an O vacancy near the interface of SiO2 on GaN(1-100), 0.7 Å into the amorphous SiO2 from interface 1 by HISS (remark: one site in one model; the same calculation in HSE06 missed its lab check) → (+2/+1) charge transition level above the VBM of GaN 0.51 eV, (+1/0) charge transition level above the VBM of GaN 1.60 eV